{"compound": "Zn2GaAl3O8", "space_group": "R-3m", "system": "F substituting for O (next to 2 Al, 1 Ga and 1 Zn), 1 in 16", "method": "DFT-PBE", "remark": "doubtful: it includes the strain energy of another functional's geometry", "substitution energy [eV]": 1.7}
{"compound": "bcc iron", "space_group": "#229", "system": "Mo substitutional (MoFe), 1 out of 32", "method": "DFT-PBEsol", "remark": "doubtful", "substitution energy [eV]": 0.1}
{"compound": "corundum-type indium(III) oxide", "space_group": "#167", "system": "Ga atom occupying an In lattice site (GaIn), 1 out of 12", "method": "AM05", "remark": "doubtful: it includes the strain energy of another functional's geometry", "substitution energy [eV]": -0.4}
{"compound": "monoclinic TiAu4", "space_group": "#12", "system": "Nb atom occupying a Ti lattice site (NbTi), 1 out of 6", "method": "DFT-PBEsol", "remark": "doubtful: it includes the strain energy of another functional's geometry", "substitution energy [eV]": 1.4}
{"compound": "rhombohedral NaNbWO6", "space_group": "#146", "system": "Mo atom occupying a W lattice site (MoW), 1 out of 4", "method": "DFT-PBE", "remark": "doubtful", "substitution energy [eV]": 0.9}
{"compound": "4H-SiC", "space_group": "P63mc", "system": "P substituting for Si (site 2 of 2), under +1.2% of biaxial strain in the (0001) plane, 1 in 16", "method": "DFT-PBE", "substitution energy [eV]": 2.0}
{"compound": "hexagonal actinium nitride (AcN)", "space_group": "#186", "system": "O atom occupying a N lattice site (ON), 1 out of 24", "method": "r²SCAN+D3(BJ)", "remark": "doubtful: it includes the strain energy of another functional's geometry", "substitution energy [eV]": -3.3}
{"compound": "tetragonal BaCaF2Cl2", "space_group": "#99", "system": "O atom occupying a F lattice site (OF), 1 out of 8", "method": "SevenNet-0 (machine-learned potential)", "substitution energy [eV]": 3.6}
{"compound": "rhombohedral IGZO (InGaZnO4)", "space_group": "#160", "system": "Pb atom occupying a Ga lattice site (PbGa), 1 out of 4", "method": "DFT (LDA)", "remark": "doubtful: it includes the strain energy of another functional's geometry", "substitution energy [eV]": 4.0}
{"compound": "hexagonal NbWSe2Te2", "space_group": "#187", "system": "Ta atom occupying a W lattice site (TaW), 1 out of 4", "method": "rev-vdW-DF2", "substitution energy [eV]": -0.7}
{"compound": "hexagonal TlGaSeTe", "space_group": "#187", "system": "As atom occupying a Te lattice site (AsTe), 1 out of 8", "method": "PBE+D3(BJ)", "substitution energy [eV]": 0.8}
{"compound": "trigonal MoVS2Se2", "space_group": "#156", "system": "Br atom occupying a Se lattice site (Br_Se) (next to 3 Mo), 1 out of 8", "method": "PBE+D3(BJ)", "substitution energy [eV]": 0.5}